Calculated properties

| Crystal | System | Theory | Nb-Cl distance (breaking bond) [Å] | Nb-Cl Mayer bond order (breaking bond) | H-O distance (breaking bond) [Å] | H-O Mayer bond order (breaking bond) | Nb-O distance (forming bond) [Å] | Nb-O Mayer bond order (forming bond) |
|---|---|---|---|---|---|---|---|---|
| transition state for the gas-phase protolysis reaction NbCl5 + H2O2 → Nb(OOH)Cl4 + HCl | singlet pathway | ωB97X-D3(BJ) | 2.71 | 0.54 | 1.36 | 0.26 | 2.05 | 0.77 |